{"formula": "TlInTe5", "sg": "I-4", "case": "I-4-type order, 33% pairs of dissimilar atoms", "xc": "DFT-PBEsol", "atomic volume [A^3/atom]": 33.4}
{"formula": "GaAlNAs", "sg": "Pmm2", "xc": "PBE+D3(BJ)", "mean density of states in a window of roughly ±0.2 eV centred on EF [states/eV per atom]": 0.147}